| compound | symmetry | system | measured | method | result |
|---|---|---|---|---|---|
| Rb4LiH5 | R-3m | - | - | hybrid DFT (HSE06) | energy of formation -0.12 eV/atom |
| Sb₄O₂S₂TeSe | Cm | uniaxially strained by +2% along [010] | - | rVV10 | theoretical smallest direct gap 0.831 eV |
| t-hafnium oxide | - | (100) biaxial strain, ε = -2.4% | unstrained HfO2 (phase not stated): band gap = 5.78 eV | SCAN+rVV10 | theoretical band gap 5.10 eV |
| ZrTe₂ (zirconium ditelluride) | R3̄m | - | - | r2SCAN+D3(BJ)-ATM+SOC | density of states within about 0.2 eV of the Fermi level 0.236 states/eV per atom; mean Fermi velocity 4.367 10⁵ m/s |